harmonic transition-state theory on RPBE//rev-vdW-DF2 run on the reaction CH3Cl* → CH3* + Cl* on N/Ti-terminated TiN(100) (remark: a structure isn't fully relaxed; the reactant is unbound in this method, so this means little) finished: log10 of the forward rate constant in s⁻¹ (200 °C) = 10.3, log10 of the forward rate constant in s⁻¹ (300 °C) = 10.9, log10 of the forward rate constant in s⁻¹ (400 °C) = 11.4
harmonic transition-state theory on optB88-vdW//rev-vdW-DF2 run on reaction AlF* → Al* + F* on Al-terminated γ-TiAl(110) (remark: the same calculation in rev-vdW-DF2 missed its lab check on barriers; the saddle has no imaginary mode on a rigid slab) finished: log10 of the forward rate constant in s⁻¹ (200 °C) = 3.4, log10 of the forward rate constant in s⁻¹ (300 °C) = 4.9, log10 of the forward rate constant in s⁻¹ (400 °C) = 6.1, log10 of the backward rate constant in s⁻¹ (300 °C, per site at unit coverages) = 12.2, log10 of the reaction probability per collision from the gas (300 °C) = 0.0